Calculated properties

* Ru₃MoGe₂ (#123): HSE12s calculated band gap 0.00 eV
* Ba4PbTe5 (I4/mmm): rev-vdW-DF2 calculated band gap 1.04 eV
* Ge₃TeSe₈ (#166): HSE06 calculated band gap 0.00 eV
* Ag₄MgCa (#216): HSE06 calculated band gap 0.00 eV